DFT results

crystal; system; functional; remark; result
(100)-oriented HfF₄ surface; reaction HfCl2* + F* + SiCl4(g) → HfCl3* + SiFCl3(g) at a top Hf atom (originally bonded to 6 F), 1.52 nm² surface cell; r2SCAN+rVV10; "not checked against measurements; a state may be metastable"; ΔE_rxn for the ligand-uptake step 0.06 eV
BuSH adsorbed on amorphous SiO2 with 4.1 OH per nm²; molecular adsorbate, areal density 0.69 nm⁻²; rev-vdW-DF2//r2SCAN+rVV10; "the same calculation in r2SCAN+rVV10 missed its lab check; one small patch, and a learned potential made the glass; the surface is metastable, as it has a lower form"; E_ads (negative for stable adsorption) -0.90 eV